DFT results

compound  space group  case  method  remark  result
ordered Sn0.25Si0.75  R3m  -  PBE  -  theoretical smallest direct gap 0.366 eV
zirconium germanate (ZrGeO4)  P-4m2  -  PBEsol  doubtful  hole mass (harmonic mean over directions) 1.527 m_e
Cu2ZnGeTe4  I-4  (001)-plane biaxial strain: -1.6%  HSE06  -  theoretical smallest direct gap 0.674 eV
HfTa3Si4  Pm  -  LDA  -  formation energy -0.56 eV per atom
GaAlBN3  P3m1  -  LDA  -  theoretical smallest direct gap 1.818 eV
GeGa2Te4  I-4m2  -  rev-vdW-DF2  -  theoretical band gap 0.00 eV
MoCo2Al  P4/mmm  -  SevenNet-0 (machine-learned potential)  without LO-TO splitting  highest zone-center phonon 325 cm⁻¹
ordered OsGe0.25Si0.75  R3  -  PBE  -  hole mass (harmonic mean over directions) 1.050 m_e